Calculated properties

Formula; Symmetry; Case; Theory; Remark; Result
Cs2K2ZnBi2; R-3m, rhombohedral; -; SevenNet-0 (machine-learned potential); -; incompressibility 6 GPa
Ba2InReO6; Fm-3m, cubic; mercury atom occupying an indium lattice site, 1 in 4; DFT-PBEsol; -; "unit-cell edge length a 8.251 Å; average distance from the dopant site to its 6 nearest neighbors 2.290 Å; relative change in volume per atom 1.728 %"
Ir2Ni3Cu3Al8; P4mm, tetragonal; neutral copper-site vacancy (next to 8 Al, 5 Cu and 1 Ni), 32-atom cell; DFT-r2SCAN; doubtful: the result may have an error that comes from the set-up or the analysis; average outward relaxation of the first-neighbor shell around the defect -0.039 Å
ordered Sn0.3125Si0.1875Ge0.5; Pm, monoclinic; -; PET-OMat-S (machine-learned potential); -; "G_VRH 31.69 GPa; Young's modulus E in the Hill approximation 78.67 GPa; Voigt-Reuss-Hill Poisson ratio ν_VRH 0.241; empirically estimated Vickers hardness 4.785 GPa"
ScTaO4 (scandium tantalate); Cmmm, orthorhombic; -; DFT-r2SCAN; -; average volume per atom 11.9 Å³/atom
Sr2Pd4P3Sb; P-4m2, tetragonal; tin atom occupying an antimony lattice site, 1 in 4; WC; doubtful: it includes the strain energy of another functional's geometry; substitutional energy -0.04 eV
Pt6AuIn; P4/mmm, tetragonal; gallium atom occupying a platinum lattice site (next to 4 Au and 8 Pt), 1 in 24; DFT-r2SCAN; -; "unit-cell edge length a 4.024 Å; unit-cell parameter c 7.919 Å; average distance from the dopant site to its 12 nearest neighbors 2.811 Å; relative change in volume per atom -0.027 %"
In4NP3; P3m1; (11-20) surface, 4.0 Å film; DFT-PBEsol; -; CBM depth below vacuum 3.65 eV
IrAl3; P6_3/mmc, hexagonal; arsenic atom occupying an iridium lattice site, 5.56% As; DFT-r2SCAN; -; N(E) within ~0.4 eV of EF 0.187 states/eV per atom
Nb2CoRuAl; C2/c, monoclinic; -; DFT-r2SCAN; -; ΔHf -0.22 eV atom⁻¹
Mg3BN3 (magnesium boron nitride); P4/mmm, tetragonal; silver atom occupying a magnesium lattice site (4-fold site), 1 in 24; PBEsol0; -; "calculated HOMO-LUMO gap 1.212 eV; net spin magnetization integrated over the cell 1 μ_B; largest on-site spin moment 0.320 μ_B"
Na2Cu2CrTe4; C2/m; (010) surface, 4.0 Å film; DFT-HSE06; -; WF 5.46 eV